First-principles data

RPBE at r²SCAN's lattice run on HfZrO4 [Pc], Si on Hf's site next to interstitial O, polar orthorhombic phase, Hf and Zr in alternate (001) planes, charge 0, C1 symmetry (remark: the structure may be metastable in r2SCAN) finished: O–O bond length at the defect = 1.444 Å, mean separation of the defect's silicon atom from 3 neighbouring oxygen atoms = 1.783 Å
HSE06 at r²SCAN's lattice run on α-Al2O3, native O interstitial (O_i), C2 geometry, q = 0 finished: O–O bond length at the defect = 1.431 Å
r²SCAN+rVV10 run on monoclinic HfO2(-111) hydroxylated to 2.3 bridged and 2.3 terminal OH groups/nm², surface O atom (bonded to O and 3 Hf; 1.3 Å below the adsorbate-free surface's top heavy atom) beside reacted XeF2 (split into Xe (on Hf) and 2 × F (on Hf)), 0.76 nm⁻² coverage (remark: other products may be lower) finished: length of the O–O bond = 1.49 Å, smallest bond length d(O–Hf) = 2.26 Å, longest O-Hf bond distance = 2.39 Å
r²SCAN+rVV10 run on trimethylsilylated α-cristobalite SiO2(101) (2.4 OSiMe3/nm², 2.4 OH/nm²), O atom (bonded to O and Si of the surface; accepting an H bond from O) of adsorbed atomic O, 0.61 nm⁻² coverage (remark: one of several forms of this termination; at best metastable, as a reacted form is lower; a bond of the surface opens) finished: bond length from adsorbate O to surface O = 1.49 Å, bond length between adsorbate O and surface Si = 1.68 Å, H···A distance as acceptor A in O–H···A = 2.24 Å, height z (z = 0 at the top heavy atom of the adsorbate-free surface) = -4.0 Å
r²SCAN+rVV10 run on bare MgO (100) substrate, O atom (bonded to O and 2 Mg of the surface) of adsorbed atomic O, 0.71 nm⁻² coverage finished: bond length from adsorbate O to surface O = 1.51 Å, bond length between adsorbate O and surface Mg = 2.07 Å, height z (z = 0 at the top heavy atom of the adsorbate-free surface) = 1.2 Å